First-principles data

Formula; Space group; System; Method; Remark; Result
face-centered tetragonal In; -; (001) biaxial strain, ε = +3.6%; PBE+D3(BJ); doubtful; energy relative to the unstrained structure 8.698 meV per atom
Mg2SiSe6S; -; two-dimensional (2D) nanosheet, biaxial in-plane strain ε = -1.5%; PET-OMat-S (machine-learned potential); doubtful: the cells may differ in a second way, such as a distortion that only some of them made, so their differences needn't come from the stated change; "energy relative to the unstrained structure 19.61 meV per atom; avg. in-plane σ2D (tension > 0) 1.617 N/m"
Si4Ge3Sn; Pm; +2% biaxial strain parallel to (001), zero out-of-plane strain; GFN1-xTB (tight binding); -; "energy relative to the unstrained structure 10.01 meV per atom; half-trace of the in-plane stress tensor (compression negative) 3.162 GPa"
IrSb3; Im-3; -2.4% uniaxial strain along [111], other dimensions held; r2SCAN; -; "energy relative to the unstrained structure 8.872 meV per atom; tension-positive uniaxial stress -4.747 GPa"
Sn3Ge5; Pm; (001) biaxial strain, ε = +1%; PET-OMAD-S (machine-learned potential); -; "energy relative to the unstrained structure 1.644 meV per atom; half-trace of the in-plane stress tensor (compression negative) 0.948 GPa"
Sr2PbSnO6; C2/m; (001) biaxial strain, ε = +1.5%; PBE; -; "energy relative to the unstrained structure 3.629 meV per atom; half-trace of the in-plane stress tensor (compression negative) 2.731 GPa"
cubic BaZrO3; Pm-3m; under +0.75% shear between [001] and [110]; PET-OMAD-S (machine-learned potential); -; "energy relative to the unstrained structure 0.215 meV per atom; τ_shear 0.617 GPa"
Ga6AsSb5; Cm; under +2.25% shear between [001] and [010]; LDA; -; "energy relative to the unstrained structure 1.015 meV per atom; τ_shear 0.555 GPa"
Ge5Si3; P3m1; -1.2% [0001] uniaxial strain; r2SCAN; -; "energy relative to the unstrained structure 1.879 meV per atom; tension-positive uniaxial stress -2.244 GPa"
ZnGeN2; R3m; (0001) biaxial strain, ε = +0.8%; PBEsol; -; "energy relative to the unstrained structure 1.541 meV per atom; half-trace of the in-plane stress tensor (compression negative) 2.819 GPa"
wurtzite GaP; P6_3mc; (10-10) biaxial strain, ε = +1%; LDA; -; "energy relative to the unstrained structure 2.280 meV per atom; half-trace of the in-plane stress tensor (compression negative) 1.876 GPa"
RuCuAl; F-43m; (111) biaxial strain, ε = +3%; r2SCAN; -; "energy relative to the unstrained structure 7.570 meV per atom; half-trace of the in-plane stress tensor (compression negative) 2.792 GPa"